First-principles data

We ran PBEsol on r2SCAN+rVV10 geometries on a free-standing ZrO$_2$ slab (parent phase: polar orthorhombic Pca21, orientation: (011), cation layers: 12) (polar c axis, bare surfaces, positive and negative faces defined by the polarization before relaxation) (remark: not checked against measurements; the film left that phase as it relaxed, and what it became depends on the search) and found that its surface excess energy per unit area relative to the parent crystal, averaged over both sides is 1.262 J m-2, its E − E(bulk monoclinic P21/c) is 300.7 meV per cation and its vacuum level difference between the polar faces (positive minus negative) is -0.01 eV.
When a free-standing (001) film of 4 cation layers cut from tetragonal (P42/nmc) HfO2 (indexed on a 3.6 × 3.6 × 5.2 Å cell, in-plane lattice relaxed, with areas as cut, bare) is calculated with r2SCAN+rVV10 (remark: not checked against measurements; the film left that phase as it relaxed, and what it became depends on the search), the surface excess energy per unit area relative to the parent crystal, averaged over both sides is 1.206 J m-2, the E − E(bulk monoclinic P21/c) is 606.1 meV per cation and the absolute electrostatic potential energy difference between the vacuum regions on either side of the slab is 0.00 eV.
When a free-standing (0001) film of 7 cation layers cut from wurtzite (P63mc) AlN (bare) is calculated with r2SCAN+rVV10 (remark: not checked against measurements; unsure, as the film's gap is nearly or fully closed in r2SCAN+rVV10; includes the effect of the field from its faces' net charge; it may have no barrier to the lower form; only metastable), the surface excess energy per unit area relative to the parent crystal, averaged over both sides is 4.052 J m-2, the relative energy (bulk P63mc wurtzite taken as zero) is 602.1 meV per cation and the ΔE above the lowest-energy configuration found for the same film is 48 meV per cation.
When a substrate-free Hf$_{0.5}$Zr$_{0.5}$O$_2$ film 2 cation layers thick, cut parallel to the (101) plane of the tetragonal P42/nmc crystal (indexed using lattice parameters 3.6, 3.6 and 5.2 Å, Hf planes alternating with Zr planes, 4 exchange(s) of type O → 2 F per 45 Å² on each of the two surfaces) is calculated with r2SCAN+rVV10 (remark: not checked against measurements; the film left that phase as it relaxed, and what it became depends on the search; the phase may yet survive in DFT), the surface excess energy per unit area, averaged over the top and bottom surfaces and referenced to the crystal and free HF and H$_2$O at 0 K is -1.244 J m-2, the relative energy (references: monoclinic P21/c bulk, free HF and free H$_2$O, 0 K) is -780.5 meV per cation, the E(products) − E(reactants) per O replaced by 2 F when the clean slab reacts with HF and liberates H$_2$O is -1.884 eV and the absolute electrostatic potential energy difference between the vacuum regions on either side of the slab is 0.00 eV.
When an isolated Al$_2$O$_3$(001) slab of 2 cation layers built from the θ phase (C2/m) (Miller indices referred to a 11.8 × 2.9 × 5.6 Å cell, clean surface) is calculated with r2SCAN on r2SCAN+rVV10 geometries (remark: not checked against measurements; the film left that phase as it relaxed, and what it became depends on the search), the surface excess energy per unit area relative to the parent crystal, averaged over both sides is 1.160 J m-2, the energy relative to the bulk α (corundum, R-3c) phase is 673.1 meV per cation and the absolute electrostatic potential energy difference between the vacuum regions on either side of the slab is 0.00 eV.
When a freestanding (101)-oriented rutile GeO$_2$ (P42/mnm) film 2 cation layers thick (no adsorbates) is calculated with one-shot HSE06 on r2SCAN+rVV10 orbitals and geometries (remark: not checked against measurements; the film left that phase as it relaxed, and what it became depends on the search), the surface excess energy per unit area relative to the parent crystal, averaged over both sides is 0.923 J m-2 and the energy relative to bulk rutile (P42/mnm) is 667.1 meV per cation.